{"formula": "Hf3TiSe8", "sg": "R-3m, rhombohedral", "case": "Se(i)^{0} defect, 24-atom cell", "xc": "HSE06+D3(BJ)", "remark": "doubtful: the cell, or its vacuum, may be too small for this result", "calculated widest DOS gap near the Fermi level EF [eV]": 0.630, "calculated gap between the highest occupied and lowest unoccupied levels [eV]": 0.630}
{"formula": "Ag9Cu", "sg": "Pmmm, orthorhombic", "xc": "DFT-PBEsol", "DOS within ~0.4 eV of EF [states/eV per atom]": 0.260}
{"formula": "TiPt2S2Se4", "sg": "P-3m1, trigonal", "case": "Pt(Ti)^{0} defect, 36-atom cell", "xc": "BEEF-vdW", "remark": "doubtful: it relaxed to a cell whose proportions differ from the given one's by over 8%", "DOS within ~0.4 eV of EF [states/eV per atom]": 0.369}
{"formula": "Rb2LiInF6", "sg": "Fm-3m, cubic", "case": "Sr(Rb) defect, 1 in 8", "xc": "r²SCAN+D3(BJ)", "substitution energy [eV]": 0.0}
{"formula": "Pd5Au2Ag", "sg": "Pbam, orthorhombic", "case": "V(Pd)^{0} defect (site 2 of 3), 32-atom cell, from the pure elements", "xc": "DFT-PBEsol", "E_f [eV]": 1.3}
{"formula": "RuPb2", "sg": "I4/mcm, tetragonal", "xc": "OFR2", "DOS within ~0.4 eV of EF [states/eV per atom]": 0.856}
{"formula": "Ti3VFe4(110)", "sg": "P4/mmm, tetragonal", "case": "10.2 Å film", "xc": "DFT-PBEsol", "magnetization M [Bohr magnetons per atom]": 0.0}
{"formula": "zinc-blende aluminum nitride", "case": "Te(Al) defect, 1 in 27", "xc": "TM", "remark": "doubtful: it includes the strain energy of another functional's geometry", "substitution energy [eV]": 8.6}
{"formula": "In6AlP6As", "sg": "R3m", "xc": "DFT-PBEsol", "remark": "doubtful: it relaxed to a cell whose proportions differ from the given one's by over 8%", "calculated widest DOS gap near the Fermi level EF [eV]": 0.430, "calculated gap between the highest occupied and lowest unoccupied levels [eV]": 0.430}
{"formula": "Mn2ZnC", "sg": "R-3m", "case": "Ge substituting for C, 1 in 7", "xc": "DFT-r2SCAN", "DOS within ~0.4 eV of EF [states/eV per atom]": 0.463, "spin polarisation near the Fermi level [%]": -27.25, "highest spin moment of any atom [Bohr magnetons]": 2.750}
{"formula": "Zr4VCN4", "sg": "I4mm", "case": "(110) surface, 6.8 Å film", "xc": "DFT-PBEsol", "calculated bandgap energy [eV]": 0.0}
{"formula": "Y5Sb3", "sg": "P63/mcm", "case": "neutral Y vacancy (15-fold site), 32-atom cell, Sb-rich", "xc": "DFT (LDA)", "remark": "doubtful: it includes the strain energy of another functional's geometry", "E_f [eV]": 0.9}
{"formula": "YMoO3(100)", "sg": "Pnma, orthorhombic", "case": "11.8 Å film", "xc": "DFT-r2SCAN", "remark": "not the ground state", "highest spin moment of any atom [Bohr magnetons]": 1.859}
{"formula": "Ba2Se3", "sg": "I41md", "case": "(110) surface, 8.6 Å film", "xc": "DFT-r2SCAN", "electron affinity χ [eV]": 2.9}
{"formula": "V4AgGaC2", "sg": "P-6m2", "xc": "r²SCAN+D3(BJ)-ATM", "DOS within ~0.2 eV of EF [states/eV per atom]": 0.527}
{"formula": "Ba2AuIn4Ge3", "sg": "P-4m2", "xc": "DFT-PBEsol", "DOS within ~0.4 eV of EF [states/eV per atom]": 0.390}